With HSE06, we obtain for Pd on Si's site in β-Si3N4 (P63/m) a shortest Pd–N separation, defect charge +1 of 1.83 angstrom, a magnitude of the Pd displacement from its lattice site for defect charge +1 of 0.30 angstrom, a shortest Pd–N separation, defect charge 0 of 1.88 angstrom, a magnitude of the Pd displacement from its lattice site for defect charge 0 of 0.27 angstrom, a shortest Pd–N separation, defect charge -1 of 1.95 angstrom and a magnitude of the Pd displacement from its lattice site for defect charge -1 of 0.15 angstrom. Calculations on a Pd atom occupying a Ga lattice site in wurtzite gallium nitride with DD-RSH-CAM yield a shortest Pd–N separation, defect charge -1 of 2.12 angstrom, a magnitude of the Pd displacement from its lattice site for defect charge -1 of 0.14 angstrom, a shortest Pd–N separation, defect charge -2 of 2.15 angstrom and a magnitude of the Pd displacement from its lattice site for defect charge -2 of 0.33 angstrom.